First-principles data

According to r²SCAN+rVV10, Mg4 S1 Se3 (space group R3m) has a volume of 25.1 Å³ per atom.

At the HSE06+D3 level, As4 Se8 Si1 (space group C2) shows a volume of 26.1 Å³ per atom.